At the r2SCAN on r2SCAN+rVV10 geometries level, a surface O atom (bonded to 3 Al, and to Zn of the adsorbate; 2.7 Å below the adsorbate-free surface's top heavy atom; one of 2 alike) beside reacted ZnEt2 (split into C2H5Zn (on O) and C2H5 (on Al)) on amorphous Al2O3 with 7.2 OH per nm² (coverage 0.45 per nm²) (remark: one small patch, and a learned potential made the glass; the surface is metastable, as it has a lower form; other products may be lower) shows an O Bader charge (ground state) of -1.62 e, a final-state partial charge on O from Bader analysis, including the charge of the core hole of -0.94 e and a highest minus lowest initial-state O 1s core-level shift (CLS) among like atoms of 0.18 eV.

At the r2SCAN level, interstitial O (O$_{\mathrm{i}}$) in monoclinic ZrO$_{2}$ (P2$_{1}$/c, No. 14) (charge 0, on the O site with 3 Zr at 2.05 to 2.16 Å, atom: O with 1 O at 1.48 Å and 3 Zr at 2.17 to 2.30 Å, bonded to the defect's own O) shows a net Bader charge on O in the ground state of -0.71 e and a Bader charge difference Δq of O (defective minus pristine crystal) of 0.59 e.